DFT results

Q: What does EAM (force field) give for the (101) surface of Zr3Fe2Au (P4/mmm) (11.8 Å film)?
A: The surface energy per unit area is 1.97 J/m^2.

Task: estimate the DFT (LDA) result for the (101) surface of tetragonal AlRu3Ti2 (P4/mmm) (8.6-Å-thick slab) (remark: doubtful: it includes the strain energy of another functional's geometry).
Answer: surface energy per unit area 3.19 J/m^2

Task: estimate the DFT-HSE06 result for the (001) surface of monoclinic AuKS3 (C2/c) (6.9-Å-thick slab).
Answer: surface energy per unit area 0.06 J/m^2

Q: What does HISS give for the (010) surface of monoclinic CdMgSSe (Cm) (10.4-Å-thick slab) (remark: doubtful: it includes the strain energy of another functional's geometry)?
A: The surface energy per unit area is 0.44 J/m^2.

Task: estimate the HISS result for the (100) surface of orthorhombic SnAg2Ca (Pmmn) (12.2-Å-thick slab) (remark: doubtful: it includes the strain energy of another functional's geometry).
Answer: surface energy per unit area 0.71 J/m^2

Task: estimate the DFT (LDA) result for the (010) surface of TiTa2Mo (Immm) (9.2 Å film) (remark: doubtful: it includes the strain energy of another functional's geometry).
Answer: surface energy per unit area 2.49 J/m^2

Q: What does DFT-PBEsol give for the (11-20) surface of trigonal GaZnAg (P3m1) (7.3-Å-thick slab)?
A: The surface energy per unit area is 0.87 J/m^2.

Task: estimate the DFT-HSE06 result for the (001) surface of orthorhombic VPbO3Cl (Pnma) (10.7-Å-thick slab).
Answer: surface energy per unit area 0.20 J/m^2

Task: estimate the DFT-PBEsol result for the (001) surface of orthorhombic ZnCuPd3 (Cmcm) (6.1-Å-thick slab).
Answer: surface energy per unit area 1.77 J/m^2

Task: estimate the DFT-r2SCAN result for the (100) surface of LaRuNiGa2 (P4/nmm) (8.7 Å film).
Answer: surface energy per unit area 1.38 J/m^2

Q: What does PET-MAD-S 1.6+D3(BJ) (machine-learned potential) give for the (100) surface of Li2ZrO3 (Cmmm) (8.4 Å film)?
A: The surface energy per unit area is 1.17 J/m^2.

Q: What does optB88-vdW give for the (110) surface of tetragonal Pd3Pt5 (P4/mmm) (9.8-Å-thick slab) (remark: doubtful: it includes the strain energy of another functional's geometry)?
A: The surface energy per unit area is 2.01 J/m^2.

Task: estimate the HISS result for the (010) surface of monoclinic Ca6S5 (C2/m) (6.0-Å-thick slab) (remark: doubtful: it includes the strain energy of another functional's geometry).
Answer: surface energy per unit area 1.06 J/m^2

Q: What does EAM (force field) give for the (001) surface of tetragonal Cu4Ni4Pd (I4/mmm) (3.5-Å-thick slab)?
A: The surface energy per unit area is 1.69 J/m^2.

Q: What does DFT-PBEsol give for the (001) surface of orthorhombic Ga3Sr2 (Cmcm) (4.3-Å-thick slab)?
A: The surface energy per unit area is 0.80 J/m^2.

Q: What does DFT-r2SCAN give for the (010) surface of monoclinic YbH2O2Cl (P2_1/m) (5.3-Å-thick slab)?
A: The surface energy per unit area is 0.62 J/m^2.

Q: What does PET-MAD-S 1.6 (machine-learned potential) give for the (101) surface of tetragonal Pb2AlTi5 (I4/mcm) (11.6-Å-thick slab)?
A: The surface energy per unit area is 1.61 J/m^2.

Task: estimate the DFT-PBEsol result for the (111) surface of cubic In3Yb (Pm-3m) (10.5-Å-thick slab).
Answer: surface energy per unit area 0.84 J/m^2

Task: estimate the MACE-MPA-0 (machine-learned potential) result for the (001) surface of Y3Ag8 (C2/m) (10.9 Å film).
Answer: surface energy per unit area 0.97 J/m^2

Task: estimate the SevenNet-0 (machine-learned potential) result for the (010) surface of monoclinic CdPbOCl2 (P2_1/c) (18.1-Å-thick slab).
Answer: surface energy per unit area 0.13 J/m^2

Q: What does DFT-HSE06 give for the (110) surface of tetragonal CoRu3WSi5 (P4mm) (4.1-Å-thick slab) (remark: doubtful: it includes the strain energy of another functional's geometry)?
A: The surface energy per unit area is 1.64 J/m^2.

Task: estimate the DFT-r2SCAN result for the (0001) surface of rhombohedral Mo2V3Nb2 (R-3m) (12.5-Å-thick slab).
Answer: surface energy per unit area 2.95 J/m^2

Task: estimate the PET-MAD-S 1.6 (machine-learned potential) result for the (101) surface of La5In3 (I4/mcm) (8.3 Å film).
Answer: surface energy per unit area 0.85 J/m^2

Q: What does PET-OMat-S (machine-learned potential) give for the (010) surface of monoclinic Ge3SSeTe (Cm) (4.0-Å-thick slab)?
A: The surface energy per unit area is 0.18 J/m^2.